Computed values

compound & symmetry & case & theory & remark & result \\
\hline
BiLa$_{31}$ & Pm$\bar{3}$m, #221 & - & r2SCAN & - & heat of formation -0.1 eV per atom \\
InScY$_2$ & P2$_1$/m, #11 & - & r2SCAN & - & magnetic moment per atom 0.0 μ_B/atom \\
ZnMn$_7$N$_2$ & P4/mmm, #123 & - & optB86b-vdW & - & surface energy of the most stable facet and termination 1.61 J/m²; work function of the most stable termination of the lowest-energy surface 4.45 eV \\
SnHgAg$_2$Te$_4$ & I$\bar{4}$2m, #121 & - & the study of doping limits (r2SCAN, against HSE06's band edges) & - & n-type dopability limit below the conduction-band minimum (CBM) -0.24 eV; p-type doping limit above the VBM 0.00 eV \\
ZnSrSe$_2$ & P$\bar{4}$m2, #115 & - & r2SCAN+rVV10, without spin-orbit coupling, averaged at 300 K, over all directions & - & mean hole effective mass m$_h$* 1.47 m₀ \\
Bi$_{16}$WMg$_7$Ca$_{16}$ & P1, #1 & - & r2SCAN+rVV10 & - & largest atom-resolved magnetic moment 2.21 μB; μ_0M_s 0.00 T; energy change from FM to the most stable non-FM ordering -2 meV per magnetic atom \\
Cd$_3$Li (10$\bar{1}$0) & P6$_3$/mmc, #194 & slab: large & RPBE & relaxed again to a volume 10% larger than its try's & energy of hydrogen adsorption with the revised Perdew–Burke–Ernzerhof (RPBE) functional 0.37 eV; energy of sulfur adsorption with the revised Perdew–Burke–Ernzerhof (RPBE) functional -0.99 eV; DFT-RPBE ΔΔE_ads(H − S) 1.36 eV \\
Pd$_2$Te & Pnma, #62 & interstitial He atom & r2SCAN & with one Pd atom pushed out of its site, with the framework broken & single-atom helium binding energy in the host -1.18 eV \\